| crystal | symmetry | method | result |
|---|---|---|---|
| BaAl2HfO6 | P4/mmm, No. 123 | HSEsol | calculated lowest direct band-gap energy E_dir 3.969 eV |
| WCu | Pmma | DFT (PBEsol) | N(E) within ~0.2 eV of EF 0.607 states/eV per atom; mean magnitude of the group velocity on the Fermi surface 4.583 10⁵ m/s; unscreened plasma energy averaged over polarisation directions 5.760 eV; direction-averaged resistivity scaling figure of merit (ρ0λ) 8.317 10⁻¹⁶ Ω m² |